Crystal; System; Theory; Remark; Result
HCOOH(ads) on Ir(111) with an initial acetylacetonate coverage of 1.9 per nm²; 1.61 nm² cell, acac: acetylacetonate; optB88-vdW//rev-vdW-DF2; the same calculation in rev-vdW-DF2 missed its lab check on clean surfaces; adsorption energy (negative if bound) -0.83 eV
Rh(acac)3 on Rh(100); acac: acetylacetonate; rev-vdW-DF2; this method missed its lab check; "adsorption energy (negative if bound) -2.85 eV; formation energy (against Rh(s), CH4(g), H2O(g) and H2(g)) 13.86 eV"
HNMe2 adsorbed on GaN(0001), with three F for every four top Ga atoms; intact molecule, surface coverage 0.95 nm^-2; HSE06-D3//r2SCAN+rVV10; "not checked against measurements; the slab has an unscreened polarization field; a bond of the surface opens"; adsorption energy (negative if bound) -2.42 eV
Ru(CH3)Cp(CO)2 adsorbed on Ru(0001) precovered with 7.5 NH per nm²; supercell area of 1.59 nm²; RPBE//rev-vdW-DF2; "the same calculation in rev-vdW-DF2 missed its lab check on clean surfaces; the layer has a lower arrangement that the search missed"; adsorption energy (negative if bound) 0.68 eV
BH3 on Mo(110) with 4.5 preadsorbed N(CH3)2 per nm²; supercell area of 1.12 nm²; RPBE//rev-vdW-DF2; "the same calculation in rev-vdW-DF2 missed its lab check on clean surfaces; the layer rearranges into a higher form than its reference, and a lower one may exist"; "adsorption energy (negative if bound) -1.44 eV; change in adsorption energy from the clean surface (positive if weaker) 1.00 eV"